Computed values

Within DFT (r2SCAN), the (001) surface of Pd5Se4 [P21/c] is found to have a surface energy of 0.57 J/m2.
Within DFT (r2SCAN), the (11-22) surface of ZrTi2 [P6/mmm] is found to have a surface energy of 1.92 J/m2.
A (101)-oriented surface of tetragonal AsBaBiZn [I4/mmm, no. 139] was studied in r2SCAN+rVV10 (remark: perhaps lowered by a distortion), where its surface energy equals 0.61 J/m2.
A (01-11)-oriented surface of rhombohedral Cu$_{17}$Y$_{2}$ [R-3m, no. 166] was studied in DFT (r2SCAN), where its surface energy equals 1.53 J/m2.
A (101)-oriented surface of tetragonal Ba$_{3}$Dy$_{2}$O$_{6}$ [I4/mmm, no. 139] was studied in DFT (r2SCAN), where its surface energy equals 0.67 J/m2.
Within DFT (r2SCAN), a (2-10)-oriented surface of triclinic O$_{32}$ReZr$_{15}$ [P1, no. 1] is found to have a surface energy of 1.28 J/m2.
Within DFT (r2SCAN), a (40-1)-oriented surface of monoclinic F$_{40}$FeIn$_{7}$Mg$_{8}$ [C2, no. 5] is found to have a surface energy of 0.62 J/m2.
A (0001)-oriented surface of ilmenite CoMnO$_{3}$ was studied in DFT (r2SCAN), where its surface energy equals 1.08 J/m2.
A (112)-oriented surface of orthorhombic La$_{2}$Ni$_{2}$Zn [Immm, no. 71] (non-spin-polarized) was studied in DFT (r2SCAN), where its surface energy equals 0.91 J/m2.
Within DFT (r2SCAN), a (110)-oriented surface of monoclinic Ge$_{11}$MoTa$_{18}$ [C2, no. 5] is found to have a surface energy of 1.70 J/m2.
Within DFT (r2SCAN), the (112) surface of CsNaTiO3 [Cmcm] is found to have a surface energy of 0.55 J/m2.
Within r2SCAN+rVV10, a (114)-oriented surface of tetragonal BeMgTe$_{2}$ [I-42d, no. 122] is found to have a surface energy of 0.65 J/m2.
Within DFT (r2SCAN), the (001) surface of KPd6Se2 [P4/mmm] is found to have a surface energy of 0.33 J/m2.
The (10-1) surface of C2H6N4S2 [C2/c] was studied in r2SCAN+rVV10, where its surface energy equals 0.22 J/m2.
A (110)-oriented surface of half-Heusler CdCuSb was studied in DFT (r2SCAN), where its surface energy equals 0.64 J/m2.
Within DFT (r2SCAN), a (20-1)-oriented surface of monoclinic AgHg$_{2}$InS$_{4}$ [Cm, no. 8] is found to have a surface energy of 0.25 J/m2.
A (100)-oriented surface of orthorhombic Fe$_{5}$Pt [Cmmm, no. 65] was studied in DFT (r2SCAN), where its surface energy equals 2.36 J/m2.
A (10-12)-oriented surface of trigonal NbO$_{6}$Ti$_{2}$ [P-31m, no. 162] was studied in DFT (r2SCAN), where its surface energy equals 0.90 J/m2.
Within r2SCAN+U+rVV10, a (100)-oriented surface of tetragonal O$_{6}$PdV$_{2}$ [P4$_{2}$/mnm, no. 136] is found to have a surface energy of 0.91 J/m2.
Within DFT (r2SCAN), a (001)-oriented surface of orthorhombic B$_{4}$Ta$_{3}$Ti [Pmm2, no. 25] is found to have a surface energy of 3.38 J/m2.
A (103)-oriented surface of tetragonal AuHf$_{2}$ [I4/mmm, no. 139] was studied in DFT (r2SCAN), where its surface energy equals 1.80 J/m2.
A (311)-oriented surface of cubic Al$_{5}$Se$_{8}$ [F-43m, no. 216] was studied in DFT (r2SCAN), where its surface energy equals 0.22 J/m2.
A (102)-oriented surface of tetragonal GaSb$_{16}$Si$_{7}$Zn$_{8}$ [I-4, no. 82] was studied in DFT (r2SCAN), where its surface energy equals 0.64 J/m2.
Within r2SCAN+U, the (110) surface of Ni5GeO4(BO3)2 [Pmc21] is found to have a surface energy of 1.11 J/m2.